DFT results

Tl$_{4}$VCl$_{6}$ (P4/mnc, No. 128) by r²SCAN+U+rVV10 → net magnetic moment 0.00 μB/atom
Cs$_{2}$TlPaF$_{8}$ (I$\bar{4}$m2, No. 119) by r²SCAN with spin–orbit coupling → valence spin splitting 9 meV, conduction spin splitting 25 meV
β-lithium sulphate (P2$_{1}$/c, No. 14) by HSE06 → calculated least direct gap 8.17 eV, calculated band gap with spin-orbit coupling 8.14 eV
Ba$_{3}$RuO$_{7}$ (P4/mbm, No. 127) by r²SCAN → interband ε2 (3 eV) 1.8, interband ε2 (5 eV) 0.29
ScNb$_{2}$Al$_{4}$ (I4/mmm, No. 139) by r²SCAN → formation energy -0.44 eV/atom
Tl$_{2}$CaNiF$_{6}$ (Fm$\bar{3}$m, No. 225) by r²SCAN+U → distance to the next valence band of its spin 0.01 eV
ZnTh₂BaP₄ (Cmcm) by r²SCAN+rVV10 → electrons per atom (filled shells, Ba 5p) 6.0, band centre from the valence band top (filled shells, Ba 5p) -12.73 eV, electrons per atom (filled shells, Th 6d) 2.5, electrons per atom (filled shells, Th 5f) 0.6, band centre from the valence band top (filled shells, Th 5f) -1.02 eV, electrons per atom (filled shells, Zn 3d) 9.9
Ir3Zn2Ga (Cmmm) by r²SCAN → electrons per atom (filled shells, Ir 5d) 8.3, band centre from the Fermi level (filled shells, Ir 5d) -2.51 eV, electrons per atom (filled shells, Zn 3d) 9.9, band centre from the Fermi level (filled shells, Zn 3d) -6.94 eV, electrons per atom (filled shells, Ga 4s) 1.1, band centre from the Fermi level (filled shells, Ga 4s) -7.82 eV
Sr$_{2}$TiPd$_{3}$Sb$_{4}$ (P$\bar{4}$m2, No. 115) by r²SCAN → net magnetic moment 0.00 μB/atom
NaAgPdSe2 (Cmc21) by r²SCAN with spin–orbit coupling → r2SCAN gap with the coupling 0.05 eV
Li3VSe2S2 (Cmm2) by HSE06 → calculated band gap 2.63 eV
Zn$_{3}$In$_{2}$O$_{6}$ (P1, No. 1) by r²SCAN → electrons per atom (filled shells, O 2p) 5.1, band centre from the valence band top (filled shells, O 2p) -2.63 eV